Simulation summary

With DFT-r2SCAN, we obtain for V2CrFe (Fm-3m) (remark: doubtful: a missing or small moment may come from starting with too little spin, or none) a density of states N(E) averaged over approximately E<sub>F</sub> ± 0.2 eV of 0.344 states/eV per atom, a Fermi velocity averaged over the Fermi surface of 3.314 10⁵ m/s, a G<sub>VRH</sub> of 120.4 GPa, an E<sub>Hill</sub> of 311.3 GPa, a single-crystal elastic constant C11 of 507.1 GPa and a single-crystal elastic constant C12 of 121.3 GPa.